First-principles data

1. surface reaction Ru(TMM)(CO)₂(ads) → Ru(CO)₂(ads) + TMM(ads) on Ru(101̄1), tmm: trimethylenemethane: harmonic transition-state theory on optB88-vdW//rev-vdW-DF2 (remark: the same calculation in rev-vdW-DF2 missed its lab check on barriers) lg(k_fwd/s⁻¹) at 200 °C 7.1, lg(k_fwd/s⁻¹) at 300 °C 8.4, lg(k_fwd/s⁻¹) at 400 °C 9.3, 300 °C reverse rate constant per site at unit coverages, log10(k/s⁻¹) 5.5
2. cyclo[C(CCH)CHCH(O)CHCHCH]_ad + O_ad → cyclo[C(CC)CHCH(O)CHCHCH]_ad + OH_ad on the (111) surface of Mo: harmonic transition-state theory on RPBE//rev-vdW-DF2 log10 of the forward rate constant in s⁻¹ at 200 °C, per site at unit coverages 3.5, log10 of the forward rate constant in s⁻¹ at 300 °C, per site at unit coverages 5.2, log10 of the forward rate constant in s⁻¹ at 400 °C, per site at unit coverages 6.4, 300 °C reverse rate constant per site at unit coverages, log10(k/s⁻¹) 3.0